V/N co-substituted tetragonal ZrO2 of space group P42/nmc, with V on 6.25% of cation sites and N on 3.12% of anion sites, relaxed lattice parameters and positions (zero stress), one Zr30V2O62N2 SQS, no configurational averaging by LDA (remark: the same calculation in r2SCAN+rVV10 missed its lab check) → mean static k value at fixed strain 40.4, lowest principal low-frequency permittivity at constant strain, electronic plus ionic 21.7, intermediate principal static dielectric constant at constant strain 44.5, largest principal static dielectric constant at fixed strain 55.1